Calculated properties

crystal; system; functional; remark; result
Ru(0001) with 1 ML of H in fcc sites; "C atom (in C3H7O; bonded to H, O and 2 C) of reacted acetone (turned into C3H7O (with H from the slab, on Ru)), coverage 0.99 per nm²"; r2SCAN ΔSCF on r2SCAN+rVV10 geometries; other products may be lower; binding energy of the C 1s photoemission line (zero at the Fermi level, calibrated using one measured line) 286.12 eV
clean Mo(110) surface; "C atom (bonded to 3 H and Ga, and to Mo of the surface; one of 3 alike) of intact adsorbed GaMe3, coverage 0.89 per nm²"; RPBE ΔSCF on r2SCAN+rVV10 geometries; "its lab check passed, but had no case like this; at best metastable, as a reacted form is lower"; binding energy of the C 1s photoemission line (zero at the Fermi level, calibrated using one measured line) 283.62 eV
amorphous SiO2 surface at a coverage of 4.1 OH per nm²; "C atom (in a molecule with no bond to the surface; bonded to 3 H and C; one of 2 alike) of intact adsorbed acetylacetone (enol), coverage 0.69 per nm²"; HSE06 ΔSCF on r2SCAN+rVV10 geometries; "its lab check passed, but had no case like this; one small patch, and a learned potential made the glass; the surface is metastable, as it has a lower form"; C 1s XPS peak position on a binding-energy scale zeroed at the adsorbate-free surface's vacuum level and calibrated with one measured line 290.67 eV
hydroxylated monoclinic HfO2(-111), with 2.3 terminal OH and 2.3 bridging OH per nm²; "C atom (in C3H5O2; bonded to 2 H and 2 C) of reacted EtCOOH (split into C3H5O2 (on Hf) and H (on O)), coverage 0.76 per nm²"; r2SCAN ΔSCF on r2SCAN+rVV10 geometries; "its lab check passed, but had no case like this; other products may be lower"; C 1s XPS peak position on a binding-energy scale zeroed at the adsorbate-free surface's vacuum level and calibrated with one measured line 290.59 eV